Computed values

K3NaPu2O6 (potassium sodium plutonium oxide) [C2/c] by DFT-r2SCAN => calculated band gap 0.84 eV
La4Sn2N (lanthanum tin nitride) [I4/mmm] by DFT-r2SCAN => mean Bader basin volume (La) 25.1 Å³, mean Bader basin volume (Sn) 48.2 Å³, mean Bader basin volume (N) 15.6 Å³
C5H9ErN2O8 [C2221] by r²SCAN+rVV10 => distance to the next valence band 0.02 eV
Y6PTe3S2 [C2/m] by r²SCAN+rVV10 => states at the Fermi level 0.30 per eV per atom
Cs2Zr(AsO4)2 [P-3] by DFT-r2SCAN => calculated band gap 4.99 eV
Sr2Pt4GaGe3 [P-4m2] by DFT-r2SCAN => electrons per atom (filled shells, Pt 5d) 9.1, band centre from the Fermi level (filled shells, Pt 5d) -3.68 eV, electrons per atom (filled shells, Ga 4s) 1.3, band centre from the Fermi level (filled shells, Ga 4s) -6.55 eV, electrons per atom (filled shells, Ga 4p) 2.2, band centre from the Fermi level (filled shells, Ga 4p) -3.39 eV
ZrNi2Pt intermetallic [P4/mmm] by DFT-r2SCAN => permittivity at 633 nm (ε1) 15, permittivity at 633 nm (ε2) 45
LaNbMnGe2 [I-4m2] by DFT-r2SCAN => mean Bader basin volume (La) 22.1 Å³, mean Bader basin volume (Nb) 18.0 Å³, mean Bader basin volume (Mn) 15.2 Å³, mean Bader basin volume (Ge) 23.5 Å³
Hf2TaIn intermetallic [P4/mmm] by DFT-r2SCAN => interband ε2 (0.5 eV) 26, interband ε2 (0.75 eV) 26, interband ε2 (1 eV) 23, interband ε2 (1.25 eV) 19, interband ε2 (1.5 eV) 16, interband ε2 (2 eV) 17
La4Sb2PSe [P2/m] by r²SCAN+rVV10 => volume 31.2 Å³ per atom
ZnInAsSe [R3m] by DFT-HSE06 => calculated least direct gap 1.03 eV, calculated band gap with spin-orbit coupling 0.89 eV, calculated least direct gap with spin-orbit coupling 0.89 eV
La3SbN [Cmmm] by r²SCAN+rVV10 => nearest neighbours (La–N) 2.44 Å, nearest neighbours (La–Sb) 3.40 Å